{"compound": "BeHg2Se2Te", "space_group": "Imm2", "method": "r2SCAN", "volume [Å3/atom]": 26.7}
{"compound": "Ba6Te2S3Se", "space_group": "C2", "method": "PBEsol", "static dielectric constant ε_0": 16.3}
{"compound": "ilmenite-type ZnTiO3", "space_group": "R-3", "method": "r2SCAN+D3(BJ)-ATM", "remark": "without LO-TO splitting", "top zone-centre optical mode [cm⁻¹]": 710}
{"compound": "V3Te2", "space_group": "I4/mmm", "method": "r2SCAN", "remark": "doubtful: it includes the strain energy of another functional's geometry", "E_form [eV atom⁻¹]": -0.23}
{"compound": "ZrPdSn", "space_group": "P63mc", "method": "MACE-MPA-0 (machine-learned potential)", "shear modulus (VRH average) [GPa]": 48.03, "VRH-averaged elastic modulus E [GPa]": 124.3, "elastic stiffness coefficient c11 [GPa]": 210.3, "elastic stiffness coefficient c12 [GPa]": 120.4, "elastic stiffness coefficient c13 [GPa]": 72.18, "elastic stiffness coefficient c33 [GPa]": 88.44}
{"compound": "Si3GeO8", "space_group": "Pmmm", "method": "r2SCAN+D3(BJ)", "E_form [eV atom⁻¹]": -2.65}
{"compound": "H3SBr", "space_group": "R3m", "system": "-3% [1-100] uniaxial strain", "method": "rVV10", "remark": "doubtful: it relaxed to a cell whose proportions differ from the given one's by over 8%", "volume [Å3/atom]": 15.2}
{"compound": "LaAuCu4", "space_group": "F-43m", "method": "PBEsol", "remark": "without LO-TO splitting", "top zone-centre optical mode [cm⁻¹]": 254}
{"compound": "MgCu2SiSeTe3", "space_group": "Cm", "system": "(001) plane strained biaxially by +1.5%", "method": "PET-MAD-S 1.6 (machine-learned potential)", "remark": "without LO-TO splitting", "top zone-centre optical mode [cm⁻¹]": 361}
{"compound": "SnZn4Te5", "space_group": "Imm2", "method": "HSE06", "theoretical lowest direct band-gap energy E_dir [eV]": 1.889}
{"compound": "BaCaIrGa", "space_group": "R3m", "method": "r2SCAN", "remark": "doubtful", "Fermi-surface average of v_F [10⁵ m/s]": 2.230}
{"compound": "InAlPAs", "space_group": "Pmm2", "system": "+1.5% uniaxial strain along [001], other dimensions held", "method": "GFN1-xTB (tight binding)", "remark": "without LO-TO splitting", "top zone-centre optical mode [cm⁻¹]": 383}